According to RPBE on r²SCAN geometries, Ga migration by the vacancy mechanism in Mo3Si (Pm-3n) (on Mo's site, paired with a vacancy of Mo) (remark: not checked against measurements) has a solute–vacancy binding enthalpy at 0 K (positive when the pair is bound) of 0.65 eV.

According to r²SCAN+rVV10, a free-standing HfO₂ slab (parent phase: tetragonal P42/nmc, orientation: (001), cation layers: 2) (indexing cell 3.6 Å × 3.6 Å × 5.2 Å, H₂O uptake of 2 per 25 Å² per side) (remark: this method missed its lab check; it may have no barrier to the lower form; only metastable) has a surface formation energy (mean of both faces, relative to the crystal and free H2O at 0 K) of 0.01 J m⁻².

At the r2SCAN meta-GGA level, a Ga atom (bonded to 5 O; to 6 O without the defect; 3.90 Å from the defect) at an O vacancy (charge +2; the missing O was bonded to 3 Ga; nearest metals Ga at 1.9 Å, Ga at 2.1 Å, Ga at 2.4 Å, Ga at 3.5 Å and Ga at 3.5 Å) in Ga₂O₃ in the amorphous phase (remark: such values missed their lab check; a learned potential made the glass) shows a ⁷¹Ga quadrupolar coupling constant C_Q of 14.5 MHz and a quadrupolar asymmetry of 0.70.

At the HSE06 hybrid DFT level, a complex of substitutional Al on the Si site and substitutional F on the O site in zircon-type HfSiO₄ (Q = -1, S = 1/2, point group ~Cs) (remark: this charge is never the stable one) shows a total net spin on aluminum atoms of 0.00 electrons, a total net spin on fluorine atoms of 0.05 electrons, a total net spin on hafnium atoms of 0.70 electrons, a total net spin on oxygen atoms of 0.22 electrons and a total net spin on silicon atoms of 0.03 electrons.